DFT results

crystal  system  method  remark  result
hydroxylated monoclinic HfO2(-111), with 2.3 terminal OH and 2.3 bridging OH per nm²  N atom (in C8H20N2OTa; bonded to 2 C and Ta) of the adsorbed product of the step O-Ta(NtBu)(NEt2)2* + H2O → O-Ta(NtBu)(NEt2)(OH)* + HNEt2 (earlier: Ta(NtBu)(NEt2)3 binds at O-H and loses NEt2 as HNEt2), coverage 0.76 per nm²  r2SCAN ΔSCF on r2SCAN+rVV10 geometries  its lab check passed, but had no case like this; the product may have lower forms  N 1s binding energy (referenced to the vacuum level of the adsorbate-free surface, calibrated to one measured line) 403.17 eV
amorphous Al₂O₃ surface with OH at an areal density of 7.2 nm⁻²  N atom (bonded to 2 C and Zr; accepting an H bond from O) of intact adsorbed ZrCp(NMe2)3, θ = 0.45 nm⁻²  r2SCAN ΔSCF on r2SCAN+rVV10 geometries  its lab check passed, but had no case like this; one small patch, and a learned potential made the glass; the surface is metastable, as it has a lower form; at best metastable, as a reacted form is lower; a bond of the surface opens  N 1s binding energy (referenced to the vacuum level of the adsorbate-free surface, calibrated to one measured line) 403.05 eV
bare (0001) face of beta-Si₃N₄  surface N atom (bonded to 2 Si, and to Si of the adsorbate; 0.3 Å below the adsorbate-free surface's top heavy atom) beside the adsorbed product of the step SiCl3* → SiCl2* + Cl* (earlier: Si2Cl6 dissociates at its bond to SiCl3; SiCl3 = trichlorosilyl), θ = 0.67 nm⁻²  PBEsol ΔSCF on r2SCAN+rVV10 geometries  its lab check passed, but had no case like this; the surface is metastable, as it has a lower form; the product may have lower forms  N 1s binding energy (referenced to the vacuum level of the adsorbate-free surface, calibrated to one measured line) 403.07 eV; N 1s CLS relative to the substrate component 0.26 eV
α-cristobalite SiO₂(101) with 4.9 Q³ silanols/nm²  N atom (in ClH3NSi; bonded to 2 H and Si; accepting an H bond from O, donating an H bond to O) of the adsorbed product of the step O-SiHCl2* + NH3 → O-SiHCl(NH2)* + HCl (earlier: SiHCl3 binds at O-H and loses Cl as HCl), θ = 0.61 nm⁻²  PBEsol ΔSCF on r2SCAN+rVV10 geometries  its lab check passed, but had no case like this; the product may have lower forms  N 1s binding energy (referenced to the vacuum level of the adsorbate-free surface, calibrated to one measured line) 404.99 eV